Simulation summary

Task: estimate the PBE result for Ga3PAsBi (Imm2, #44) (keeping the In3PAsBi lattice) (remark: doubtful).
Answer: average DOS within approximately ±0.2 eV of the Fermi level 0.105 states/eV per atom